First-principles data

planar-constrained hexagonal h-GaN with 16.7% of the cations replaced by Be and 16.7% by Ti, fully relaxed, single Ga<sub>32</sub>Be<sub>8</sub>Ti<sub>8</sub>N<sub>48</sub> SQS by r²SCAN+rVV10 → effective number of nearest neighbors of N 3.4, mean bond distance of N to its bonded neighbours 1.899 Å
GaAs(110) clean surface, reaction PH2C(CH3)3(g) → PHC(CH3)3* + H* (dissociative adsorption; PHC(CH3)3 goes to the As atom and H to the Ga atom) at two top atoms that face each other across a trough (bare Ga and bare As), 1.35 nm² supercell by r²SCAN+rVV10 (remark: not checked against measurements) → pre-reaction adsorption energy, negative when bound -1.22 eV, E(product) − E(separated reactants) -0.27 eV
c-Si, S–F complex (S<sub>Si</sub>–F<sub>i</sub>), charge 0, spin 1/2, about Cs symmetry, nucleus: Si with 1 S at 2.31 Å and 3 Si at 2.33 to 2.36 Å, 3.96 Å from the atom with the most spin by r²SCAN on HSE06 geometries (remark: probably depends on the cell's size; sensitive to the k-mesh; the isotropic part lacks core polarization) → ²⁹Si Fermi contact term -11.9 MHz, ²⁹Si anisotropic HFCC A<sub>aniso</sub> (A∥ = A<sub>iso</sub> + 2A_aniso) -5.95 MHz
GeSe<sub>2</sub> with an amorphous structure, one HF molecule, at one cell's bottleneck, in a ring of 10 Ge and 10 Se atoms, centred 2.55 Å from the nearest atom of the undisturbed glass, closest contact H to Se 2.11 Å by r²SCAN+rVV10 (remark: not checked against measurements; a learned potential made the glass) → E<sub>TS</sub> − E<sub>gas</sub> for permeation (TS: highest point of the easiest path through the glass, gas: free-gas reference state) -0.01 eV, migration barrier from the lowest-energy site to the highest saddle point on the most favorable path through the glass 0.44 eV, zero-point vibrational energy correction to the permeation barrier height 0.05 eV